Computed values

K₃TlMn₂Br₈ (space group P-3m1, No. 164) by r²SCAN+U+rVV10 => E_form -1.42 eV per atom
La2IrPd3Ge4 (space group P-4m2) by DFT (r2SCAN) => V_zz at the La nucleus -2.33 ×10²¹ V/m², electric field gradient asymmetry η at the lanthanum nucleus 0.68, absolute value of eQV_zz/h at the lanthanum nucleus 11.6 MHz, highest nuclear quadrupole resonance frequency of lanthanum 2.36 MHz
C₁₂H₃₃F₁₂N₆NaO₁₂Si₂ (space group P-1, No. 2) by r²SCAN+rVV10 => single-crystal elastic constant C44 12.4 GPa, single-crystal elastic constant C55 10.9 GPa, single-crystal elastic constant C66 13.8 GPa, single-crystal elastic constant C14 -1.1 GPa, single-crystal elastic constant C15 -2.3 GPa, single-crystal elastic constant C16 9.3 GPa
MgNbIrZn (space group F-43m) by DFT (r2SCAN) => E_form -0.40 eV per atom
Pt5Cu (space group Cmmm) by DFT (r2SCAN) => unscreened Drude plasma frequency ħω_p 5.61 eV, smallest eigenvalue of the unscreened plasma frequency tensor 4.82 eV, localized surface plasmon resonance quality factor −ε_1/ε_2 at 633 nm 0.94, solar energy absorption of an opaque layer 22 %, visible light transmittance of a 10 nm film 18 %, width of the photon-energy range with hyperbolic dispersion 0.00 eV
CaTa₂O₆ (calcium metatantalate) (space group Fm-3m, No. 225) by DFT (r2SCAN) => conduction-band effective mass 0.45 m_0
Ti₈IrPd₃ (space group P4/mmm, No. 123) by DFT (r2SCAN) => absorption cross section per unit volume of a small sphere in water from 400 to 700 nm 14 μm²/μm³, absorption cross section per unit volume of a small sphere in water from 700 to 1350 nm 3.9 μm²/μm³
SrHPO3·H2O (space group P21/c) by r²SCAN+rVV10 => single-crystal elastic constant C44 16.4 GPa, single-crystal elastic constant C55 26.8 GPa, single-crystal elastic constant C66 3.3 GPa, single-crystal elastic constant C15 2.5 GPa, single-crystal elastic constant C25 -9.7 GPa, single-crystal elastic constant C35 5.7 GPa